{"compound": "W₃TaC₂N₂", "space_group": "Pmm2", "method": "GGA-PBEsol", "longest N bond length in the first coordination shell [angstrom]": 2.221}
{"compound": "VZrHfN₃", "space_group": "Imm2", "system": "+1% biaxial strain parallel to (001)", "method": "GGA-PBEsol", "longest N bond length in the first coordination shell [angstrom]": 2.271, "strain along the (001) plane normal [%]": -0.728}